2H-gold (+1.8% shear, axes [11̄00] and [0001]) was studied in EAM (force field), where its lowest Γ-point phonon frequency excluding acoustic modes (imaginary reported as negative) equals 48.99 cm⁻¹. CsNC [Amm2] was studied in DFT (LDA), where its lowest Γ-point phonon frequency excluding acoustic modes (imaginary reported as negative) equals 73.98 cm⁻¹. Within DFT-PBEsol, ordered Hf₀.₅Zr₀.₂₅Ti₀.₂₅O₂ [Cmmm] (-2.4% biaxial strain parallel to (010)) is found to have a lowest Γ-point phonon frequency excluding acoustic modes (imaginary reported as negative) of 69.94 cm⁻¹, a direction-averaged optical dielectric constant of 5.497 and an isotropically averaged refractive index n(λ → ∞) of 2.345. 1T-hafnium disulphide [P3̄m1] was studied in PBE+D3(BJ), where its lowest Γ-point phonon frequency excluding acoustic modes (imaginary reported as negative) equals 151.3 cm⁻¹. Within PET-OMat-S (machine-learned potential), ordered PdNiSi₀.₅Ge₁.₅ [Pm] is found to have a lowest Γ-point phonon frequency excluding acoustic modes (imaginary reported as negative) of 85.87 cm⁻¹. ordered Cd₀.₅Hg₀.₅Te [P3m1] was studied in DFT (LDA), where its lowest Γ-point phonon frequency excluding acoustic modes (imaginary reported as negative) equals 22.81 cm⁻¹. Within MACE-MPA-0 (machine-learned potential), Sc₅InN₆ [C2/m] is found to have a lowest Γ-point phonon frequency excluding acoustic modes (imaginary reported as negative) of 120.8 cm⁻¹. Within DFT (LDA), calcium titanium oxide (CaTiO₃) [Pm3̄m] (at the lattice parameters of PbTiO₃) is found to have a lowest Γ-point phonon frequency excluding acoustic modes (imaginary reported as negative) of -171.8 cm⁻¹. Within PET-OMat-S (machine-learned potential), ZrNbTa2Si4 [Pmmm] is found to have a lowest Γ-point phonon frequency excluding acoustic modes (imaginary reported as negative) of -69.16 cm⁻¹. Within DFT-r2SCAN, WO3 [P-421m] (+1.5% uniaxial strain along [110], other dimensions held) is found to have a lowest Γ-point phonon frequency excluding acoustic modes (imaginary reported as negative) of 33.53 cm⁻¹. Within EAM (force field), Ti₂CoCu [P4mm] is found to have a lowest Γ-point phonon frequency excluding acoustic modes (imaginary reported as negative) of 173.2 cm⁻¹. Within DFT-PBEsol, ordered CaS₀.₅Se₀.₅ [P6̄m2] is found to have a lowest Γ-point phonon frequency excluding acoustic modes (imaginary reported as negative) of 100.4 cm⁻¹. Within SevenNet-0 (machine-learned potential), TeSiO₄ [Cmmm] is found to have a lowest Γ-point phonon frequency excluding acoustic modes (imaginary reported as negative) of -96.48 cm⁻¹. w-boron nitride (-2.25% biaxial strain parallel to (0001)) was studied in PET-OMat-S (machine-learned potential), where its lowest Γ-point phonon frequency excluding acoustic modes (imaginary reported as negative) equals 460.6 cm⁻¹. ordered Ta₀.₅Nb₀.₅N [Imm2] was studied in SevenNet-l3i5+D3(BJ) (machine-learned potential), where its lowest Γ-point phonon frequency excluding acoustic modes (imaginary reported as negative) equals 129.3 cm⁻¹. Within EAM (force field), Fe₂CoNi₂ [I4mm] is found to have a lowest Γ-point phonon frequency excluding acoustic modes (imaginary reported as negative) of 126.6 cm⁻¹. Within DFT-PBE, calcite-type cobalt(II) carbonate (under uniaxial strain of +1.5% in the [0001] direction) is found to have a lowest Γ-point phonon frequency excluding acoustic modes (imaginary reported as negative) of 160.0 cm⁻¹. ordered Si₀.₅Ge₀.₅ [Pm] (uniaxially strained by -3% along [001], zero transverse strain) was studied in MACE-MPA-0 (machine-learned potential), where its lowest Γ-point phonon frequency excluding acoustic modes (imaginary reported as negative) equals 75.24 cm⁻¹. Within PET-MAD-S 1.6 (machine-learned potential), Ti₃InN₄ [Pm3̄m] is found to have a lowest Γ-point phonon frequency excluding acoustic modes (imaginary reported as negative) of 143.4 cm⁻¹. Within DFT-PBEsol, rutile (titania) (+0.75% biaxial strain parallel to (001)) (remark: doubtful) is found to have a lowest Γ-point phonon frequency excluding acoustic modes (imaginary reported as negative) of 84.03 cm⁻¹. Within DFT-PBEsol, NiAl₇ [I4/mmm] (+1.2% biaxial strain parallel to (001)) is found to have a lowest Γ-point phonon frequency excluding acoustic modes (imaginary reported as negative) of 68.59 cm⁻¹. Within DFT-r2SCAN, GaAlSb2 [R3m] (+3.38% shear strain between [1-100] and [11-20]) is found to have a lowest Γ-point phonon frequency excluding acoustic modes (imaginary reported as negative) of 48.81 cm⁻¹. Within MACE-MPA-0 (machine-learned potential), Ti₄ZnPbC₂ [P6̄m2] is found to have a lowest Γ-point phonon frequency excluding acoustic modes (imaginary reported as negative) of 62.63 cm⁻¹. Within PET-OMat-S (machine-learned potential), ScHf₂Zr [Pmm2] is found to have a lowest Γ-point phonon frequency excluding acoustic modes (imaginary reported as negative) of 82.70 cm⁻¹.